Relaxed structures from a DFT study of interstitial Ni at the P core of the 30° Shockley partial in InP (F-43m)

They can include metastable forms and reference structures, such as a clean host or a free molecule. Learned potentials proposed many of the starting structures, and made any amorphous part.

The defect in the dipole's cell (In288NiP288, charge -2), relaxed in r2SCAN:
577
Lattice="22.3452 -20.4671 0.9988 21.172 20.4671 -0.9253 0 0 16.707" pbc="T T T"
P 13.011 9.789 -0.401
In 15.438 10.63 -0.27
In 29.92 10.668 -0.336
P 17.902 6.386 -0.224
P 25.152 6.377 -0.189
In 20.318 7.227 -0.187
In 27.557 7.229 -0.249
P 20.294 9.785 -0.2
P 27.525 9.782 -0.249
In 22.708 10.636 -0.195
P 15.47 13.192 -0.241
P 22.714 13.192 -0.154
In 17.895 14.041 -0.162
In 25.125 14.055 -0.191
In 25.223 3.822 -0.13
P 17.965 16.598 -0.066
P 25.163 16.606 -0.103
In 15.764 0.42 0.015
In 22.945 0.415 0.029
In 20.392 17.467 -0.04
P 13.401 -0.441 0.097
In 27.999 -2.981 0.239
In 13.482 -2.991 0.271
P 30.533 -7.232 0.397
P 32.977 -3.744 0.374
In 11.172 -6.46 0.466
In 32.952 -6.325 0.489
P 11.142 -3.948 0.452
P 8.749 -7.265 0.626
In 6.395 -2.964 0.747
In 35.418 -2.93 0.857
P 6.438 -0.414 0.918
In 4.101 0.448 1.008
P 42.941 -0.442 1.129
In 40.556 0.424 1.186
P 35.617 -0.398 1.29
P 4.409 2.999 1.263
In 6.871 3.817 1.333
P 6.926 6.386 1.441
In 35.929 3.884 1.527
P 35.976 6.433 1.566
In 9.369 7.193 1.616
P 11.887 2.926 1.732
P 33.523 3.127 1.696
In 31.152 7.298 1.709
P 31.135 9.841 1.737
In 11.798 10.668 1.668
P 9.891 -0.612 1.758
In 14.289 3.816 1.843
P 14.249 6.381 1.765
P 28.769 6.39 1.834
P 16.66 9.786 1.829
In 26.319 10.635 1.845
In 28.831 3.83 1.894
P 21.53 6.376 1.908
In 16.669 7.225 1.853
In 23.941 7.226 1.899
P 23.911 9.78 1.891
In 19.08 10.633 1.886
P 19.101 13.192 1.928
P 26.313 13.185 1.885
In 21.518 14.049 1.944
P 31.265 -0.456 1.982
P 19.186 2.975 1.956
P 26.433 2.97 1.962
In 21.596 3.819 1.972
P 21.578 16.605 2.041
In 23.998 17.474 2.008
P 24.183 -0.443 2.112
In 19.322 0.422 2.123
In 26.58 0.416 2.075
P 16.922 -0.424 2.159
In 12.129 0.39 2.169
P 19.527 -17.483 2.309
In 21.937 -16.621 2.265
P 22.01 -14.061 2.346
In 21.998 -6.393 2.343
P 21.933 -3.838 2.263
In 17.074 -2.976 2.29
In 24.344 -2.994 2.273
In 33.508 0.661 2.338
In 17.205 -13.191 2.404
In 24.429 -13.212 2.356
P 24.45 -10.651 2.381
P 17.207 -10.638 2.429
In 19.614 -9.792 2.381
In 26.873 -9.812 2.426
P 26.861 -7.251 2.39
P 19.588 -7.238 2.358
In 14.74 -6.379 2.441
P 14.678 -3.827 2.383
P 29.236 -3.842 2.36
In 31.654 -2.954 2.398
In 29.283 -6.4 2.465
In 9.954 -3.007 2.533
P 31.732 -10.69 2.567
In 12.373 -9.789 2.56
P 12.344 -7.241 2.587
P 34.166 -7.22 2.606
In 7.543 -6.417 2.725
In 36.601 -6.401 2.835
P 7.562 -3.882 2.802
P 36.66 -3.842 2.928
In 7.879 0.401 2.925
In 39.109 -3.012 3.029
P 2.978 -0.433 3.119
In 0.594 0.433 3.178
P 39.363 -0.463 3.255
In 36.976 0.369 3.361
P 8.117 2.94 3.428
P 37.1 2.952 3.578
P 10.586 6.312 3.737
In 34.777 7.277 3.664
In 10.575 3.72 3.751
In 32.383 3.99 3.811
P 32.349 6.518 3.8
In 13.001 7.206 3.836
P 13.01 9.785 3.777
In 29.931 10.668 3.84
In 27.562 7.242 3.923
P 27.53 9.795 3.926
In 15.435 10.634 3.907
P 15.461 13.199 3.935
P 15.528 2.967 3.969
P 30.04 2.968 3.968
In 17.948 3.814 4.028
In 25.221 3.824 4.041
P 17.892 6.374 3.954
P 25.158 6.38 3.984
In 20.31 7.221 3.991
P 20.293 9.78 3.976
In 22.707 10.636 3.982
P 22.722 13.194 4.024
In 17.888 14.041 4.018
In 25.136 14.057 3.988
In 30.127 0.388 4.109
P 22.82 2.97 4.066
P 17.951 16.598 4.123
P 25.192 16.615 4.079
In 20.376 17.465 4.138
P 27.739 -0.453 4.198
P 20.579 -0.437 4.195
In 15.661 0.415 4.234
In 22.972 0.417 4.185
In 20.713 -2.989 4.341
P 23.132 -17.474 4.351
In 18.319 -16.631 4.406
In 25.56 -16.619 4.355
P 25.634 -14.057 4.449
In 20.803 -13.211 4.439
P 23.214 -7.245 4.438
In 18.375 -6.391 4.445
P 18.313 -3.839 4.366
P 25.57 -3.85 4.379
In 27.988 -2.996 4.422
P 13.244 -0.433 4.371
P 18.394 -14.068 4.479
In 28.064 -13.215 4.518
P 20.819 -10.651 4.466
P 28.095 -10.648 4.529
In 16.002 -9.791 4.524
In 23.234 -9.803 4.465
P 15.974 -7.242 4.507
In 25.633 -6.406 4.467
P 32.99 -3.733 4.548
In 13.467 -2.98 4.477
P 13.602 -10.648 4.613
In 30.525 -9.804 4.635
P 30.536 -7.227 4.574
In 11.125 -6.358 4.677
In 32.955 -6.317 4.664
P 11.063 -3.79 4.711
P 8.738 -7.253 4.807
In 6.441 -2.994 4.926
In 35.456 -2.974 5.027
P 6.702 -0.434 5.077
In 33.59 0.654 5.135
In 4.28 0.426 5.172
P 42.884 -0.442 5.309
In 40.496 0.426 5.384
P 4.441 2.986 5.436
P 35.831 -0.475 5.491
In 6.886 3.818 5.5
P 6.932 6.385 5.611
In 35.954 3.891 5.679
P 35.983 6.437 5.735
In 9.368 7.199 5.797
In 11.798 10.669 5.845
P 11.836 2.878 5.932
P 33.566 3.103 5.868
P 14.232 6.353 5.948
In 31.145 7.302 5.908
P 31.133 9.842 5.92
In 14.267 3.781 6.032
In 28.82 3.834 6.034
P 28.763 6.392 6.006
In 16.657 7.21 6.029
P 16.653 9.774 6.002
In 26.32 10.629 6.025
P 19.198 2.975 6.127
P 26.425 2.97 6.133
In 21.606 3.821 6.146
P 21.534 6.377 6.083
In 23.944 7.225 6.072
P 23.91 9.779 6.067
In 19.075 10.624 6.062
P 19.1 13.184 6.1
P 26.307 13.18 6.071
In 21.517 14.046 6.118
P 31.47 -0.384 6.186
P 21.578 16.603 6.209
In 23.994 17.479 6.179
P 16.988 -0.44 6.273
P 24.16 -0.447 6.293
In 19.374 0.423 6.265
In 26.546 0.416 6.271
In 21.927 -16.619 6.444
P 21.931 -3.84 6.441
P 19.514 -17.481 6.486
P 22.004 -14.059 6.524
In 24.423 -13.205 6.533
P 19.588 -7.239 6.535
In 21.997 -6.394 6.52
P 14.719 -3.863 6.528
P 29.261 -3.818 6.534
In 17.105 -2.991 6.45
In 24.341 -2.997 6.451
In 17.211 -13.189 6.577
P 17.209 -10.637 6.606
P 24.45 -10.644 6.558
In 19.616 -9.793 6.557
In 26.874 -9.803 6.609
P 26.87 -7.239 6.569
In 14.764 -6.412 6.602
In 29.294 -6.382 6.641
In 31.683 -2.909 6.574
In 12.108 0.382 6.558
P 31.731 -10.688 6.745
In 12.384 -9.83 6.705
P 12.371 -7.289 6.698
P 34.163 -7.221 6.782
In 7.54 -6.439 6.92
In 9.94 -3.107 6.934
In 36.597 -6.406 7.023
P 7.532 -3.897 7.023
P 36.645 -3.848 7.134
In 39.085 -2.997 7.214
P 2.999 -0.426 7.227
In 0.609 0.434 7.303
In 7.676 0.428 7.303
P 39.296 -0.444 7.465
In 36.91 0.453 7.61
P 8.091 2.958 7.615
P 9.942 -0.637 7.781
P 37.097 3.007 7.767
In 34.771 7.262 7.839
P 10.578 6.313 7.917
In 10.568 3.724 7.962
In 32.366 3.902 7.959
P 32.357 6.453 7.967
In 12.997 7.206 8.016
P 13.008 9.784 7.953
In 29.919 10.653 8.024
P 15.561 2.971 8.142
P 30.001 2.999 8.134
P 17.901 6.385 8.129
In 27.558 7.225 8.104
P 27.523 9.779 8.106
In 15.436 10.625 8.084
P 15.467 13.188 8.111
In 30.178 0.451 8.216
P 22.824 2.969 8.245
In 17.971 3.83 8.199
In 25.227 3.823 8.221
P 25.152 6.377 8.162
In 20.318 7.227 8.166
P 20.292 9.783 8.153
In 22.706 10.633 8.16
P 22.709 13.188 8.203
In 17.892 14.038 8.189
In 25.119 14.045 8.172
P 27.786 -0.436 8.346
P 17.959 16.596 8.284
P 25.142 16.597 8.262
In 20.382 17.466 8.308
P 20.571 -0.435 8.377
In 15.864 0.432 8.374
In 22.964 0.416 8.371
P 23.137 -17.474 8.52
In 25.567 -16.621 8.525
P 18.314 -3.84 8.547
In 20.714 -2.987 8.519
P 13.532 -0.489 8.485
In 18.328 -16.617 8.59
P 25.634 -14.059 8.618
In 20.802 -13.204 8.618
P 20.82 -10.645 8.644
In 23.234 -9.797 8.643
P 23.218 -7.239 8.615
In 18.374 -6.394 8.623
In 25.636 -6.396 8.644
P 25.579 -3.839 8.555
In 13.555 -3.045 8.642
In 27.998 -2.981 8.592
P 18.394 -14.057 8.659
In 28.067 -13.229 8.697
P 28.094 -10.659 8.707
In 15.995 -9.802 8.702
P 15.972 -7.25 8.689
P 32.976 -3.743 8.727
P 13.592 -10.657 8.789
In 30.521 -9.806 8.813
P 30.531 -7.229 8.751
In 11.19 -6.567 8.835
In 32.951 -6.324 8.842
P 11.234 -4.057 8.864
P 8.746 -7.277 8.99
In 6.369 -2.994 9.131
In 35.417 -2.929 9.209
P 6.423 -0.439 9.324
In 4.082 0.456 9.384
P 42.925 -0.441 9.457
In 40.544 0.427 9.525
P 35.615 -0.397 9.641
P 4.412 2.999 9.625
In 6.879 3.802 9.711
P 6.928 6.372 9.798
In 35.927 3.883 9.881
P 35.974 6.432 9.92
P 9.994 -0.652 10.033
P 33.521 3.125 10.05
In 9.365 7.196 9.982
In 11.797 10.668 10.022
P 11.901 2.906 10.087
P 14.25 6.376 10.121
In 31.151 7.285 10.062
P 31.139 9.826 10.091
In 14.308 3.812 10.205
In 28.83 3.826 10.247
P 28.767 6.384 10.187
In 16.671 7.223 10.209
P 16.658 9.784 10.182
P 23.915 9.785 10.244
In 19.078 10.631 10.241
In 26.324 10.638 10.202
P 26.321 13.19 10.244
P 31.263 -0.456 10.337
P 19.203 2.98 10.304
P 26.432 2.969 10.315
In 21.609 3.827 10.322
P 21.537 6.382 10.26
In 23.947 7.23 10.252
P 19.094 13.189 10.281
In 21.51 14.044 10.3
In 26.581 0.415 10.429
P 21.556 16.6 10.393
In 23.969 17.471 10.37
P 17.016 -0.434 10.491
P 24.183 -0.441 10.467
In 12.273 0.385 10.511
In 19.393 0.429 10.467
In 21.932 -16.617 10.617
P 21.935 -3.836 10.619
In 17.12 -2.987 10.639
In 24.346 -2.993 10.627
P 19.522 -17.481 10.661
P 22.005 -14.058 10.699
In 24.423 -13.209 10.708
P 24.446 -10.648 10.734
In 19.613 -9.792 10.735
P 19.588 -7.238 10.714
P 26.858 -7.248 10.746
In 21.998 -6.392 10.697
P 14.739 -3.865 10.742
P 29.234 -3.84 10.715
In 33.506 0.659 10.693
In 17.203 -13.193 10.759
P 17.206 -10.64 10.786
In 26.869 -9.809 10.784
In 14.77 -6.415 10.79
In 29.281 -6.398 10.82
In 31.653 -2.953 10.752
P 31.73 -10.689 10.921
In 12.394 -9.855 10.907
P 12.392 -7.323 10.928
In 10.002 -3.114 10.884
P 34.165 -7.221 10.958
In 7.554 -6.413 11.096
In 36.599 -6.402 11.187
P 7.574 -3.868 11.173
P 36.657 -3.842 11.28
In 7.858 0.37 11.332
In 39.105 -3.011 11.381
P 2.906 -0.437 11.448
In 0.54 0.44 11.513
P 39.361 -0.461 11.602
In 36.974 0.371 11.713
P 8.155 2.91 11.78
P 37.096 2.955 11.934
In 34.78 7.268 12.027
In 10.617 3.71 12.134
P 10.591 6.306 12.086
P 13.01 9.788 12.129
In 32.382 3.987 12.166
P 32.349 6.514 12.156
In 13.004 7.21 12.191
In 29.932 10.662 12.193
P 15.56 2.977 12.322
P 30.039 2.967 12.324
P 17.904 6.384 12.308
P 25.158 6.38 12.338
In 20.319 7.228 12.344
In 27.562 7.239 12.277
P 20.296 9.785 12.329
P 27.531 9.791 12.281
In 15.435 10.636 12.26
In 22.71 10.637 12.336
P 15.458 13.2 12.288
In 25.13 14.057 12.345
P 22.822 2.972 12.421
In 17.97 3.826 12.378
In 25.223 3.824 12.396
P 22.719 13.193 12.376
In 17.885 14.042 12.372
P 25.176 16.61 12.426
In 15.766 0.424 12.541
In 22.981 0.419 12.547
In 30.125 0.387 12.466
P 17.943 16.599 12.476
In 20.366 17.466 12.494
P 27.736 -0.453 12.556
P 13.395 -0.441 12.648
P 20.59 -0.433 12.566
P 23.121 -17.471 12.702
In 25.551 -16.611 12.714
P 18.324 -3.837 12.735
P 25.567 -3.847 12.737
In 20.721 -2.986 12.702
In 18.315 -16.628 12.76
P 18.39 -14.065 12.835
P 25.629 -14.051 12.798
In 20.799 -13.208 12.794
P 20.815 -10.648 12.823
In 23.23 -9.801 12.82
P 23.211 -7.242 12.795
In 18.379 -6.39 12.805
In 25.63 -6.403 12.823
In 13.494 -2.997 12.805
In 27.986 -2.995 12.778
In 28.063 -13.221 12.876
P 28.095 -10.653 12.881
In 16.003 -9.795 12.885
P 15.98 -7.246 12.877
P 30.535 -7.227 12.927
P 32.99 -3.732 12.902
P 13.607 -10.661 12.985
In 30.523 -9.804 12.992
In 11.166 -6.43 12.993
In 32.955 -6.317 13.018
P 11.13 -3.896 13.014
P 8.755 -7.264 13.161
In 6.415 -2.965 13.296
In 35.457 -2.973 13.382
P 6.546 -0.412 13.415
In 4.173 0.435 13.503
In 33.593 0.653 13.491
P 42.866 -0.441 13.662
In 40.483 0.426 13.738
P 35.836 -0.475 13.847
P 4.426 2.989 13.787
In 6.892 3.783 13.86
In 35.954 3.893 14.04
P 6.936 6.363 13.956
P 9.83 -0.562 14.141
P 35.982 6.44 14.103
P 33.566 3.103 14.224
In 9.371 7.188 14.151
In 11.797 10.668 14.198
P 11.905 2.926 14.274
P 14.254 6.386 14.298
In 31.145 7.304 14.263
P 31.135 9.842 14.275
In 14.302 3.82 14.384
In 28.819 3.834 14.39
P 21.536 6.378 14.438
P 28.763 6.392 14.361
In 16.673 7.23 14.383
In 23.946 7.225 14.427
P 16.662 9.79 14.356
P 23.912 9.779 14.421
In 19.082 10.633 14.416
In 26.32 10.632 14.378
P 26.313 13.18 14.419
P 31.471 -0.384 14.541
P 19.2 2.978 14.484
P 26.423 2.971 14.489
In 21.607 3.823 14.502
P 19.102 13.19 14.454
In 21.518 14.049 14.471
In 23.99 17.48 14.531
P 16.98 -0.429 14.646
In 19.366 0.426 14.634
In 26.542 0.417 14.63
P 21.574 16.605 14.561
P 24.155 -0.445 14.66
In 12.094 0.378 14.723
P 19.508 -17.481 14.839
In 21.92 -16.616 14.797
P 21.928 -3.838 14.806
In 17.095 -2.98 14.809
In 24.339 -2.995 14.81
P 22.003 -14.057 14.877
In 17.21 -13.186 14.937
In 24.421 -13.203 14.887
P 24.45 -10.642 14.91
In 19.613 -9.79 14.917
P 19.584 -7.235 14.9
P 26.87 -7.24 14.921
In 21.994 -6.392 14.879
P 14.708 -3.843 14.895
P 29.262 -3.818 14.888
In 31.683 -2.909 14.929
P 17.206 -10.634 14.971
In 26.875 -9.803 14.961
In 14.755 -6.393 14.961
In 29.294 -6.382 14.995
P 31.732 -10.695 15.095
In 12.384 -9.821 15.072
P 12.371 -7.284 15.069
P 34.163 -7.222 15.135
In 9.927 -2.961 15.129
In 7.543 -6.419 15.264
In 36.597 -6.406 15.378
P 7.55 -3.89 15.354
P 36.646 -3.848 15.489
In 39.086 -2.997 15.572
P 2.958 -0.426 15.586
In 7.787 0.392 15.589
In 0.583 0.436 15.663
P 39.303 -0.444 15.829
In 36.915 0.45 15.968
P 8.094 2.955 15.973
P 37.099 3.005 16.123
In 34.767 7.281 16.204
Ni 9.977 -0.594 16.279
In 10.568 3.702 16.291
In 32.368 3.906 16.314
P 10.586 6.305 16.264
P 32.357 6.458 16.323
In 12.997 7.21 16.364
P 15.556 2.975 16.497
P 30.002 3.001 16.488
In 30.18 0.453 16.569
P 22.819 2.969 16.602
In 17.962 3.828 16.554
P 27.788 -0.436 16.701
P 20.546 -0.432 16.753
P 23.131 -17.473 16.87
In 18.33 -16.619 16.946
In 25.561 -16.616 16.875
P 18.295 -3.829 16.914
P 25.581 -3.84 16.91
In 20.699 -2.985 16.88
P 18.397 -14.059 17.014
P 25.635 -14.055 16.969
In 20.805 -13.206 16.974
In 28.072 -13.233 17.038
P 20.823 -10.647 16.999
In 23.237 -9.799 16.997
P 23.22 -7.241 16.97
In 18.361 -6.384 16.984
In 25.638 -6.397 16.997
P 28.097 -10.662 17.054
In 15.988 -9.785 17.063
P 15.957 -7.232 17.055
P 13.583 -10.634 17.164
In 30.524 -9.809 17.164
